First-principles data

* Mg2HfSiO6 (R3), neutral magnesium on the silicon site (Mg(Si)), 40-atom supercell: r²SCAN theoretical widest DOS gap near the Fermi level EF 5.539 eV, theoretical gap between the highest occupied and lowest unoccupied levels 0.000 eV
* MgHf2O5 (0 0 1) surface (Cmcm), 15.5-Å-thick slab: MACE-MPA-0 (machine-learned potential) surface energy γ 1.62 J/m2
* SnPtSe4 (P2/m), sheet, 1 layer: PBE+D3(BJ) electron affinity χ 4.62 eV
* ordered Y2Hf0.5Zr0.5O5 (Amm2), calcium substitutional on yttrium (Ca(Y)) (site 1 of 2), on 1 of 8 sublattice sites: GGA-PBE substitution energy 4.01 eV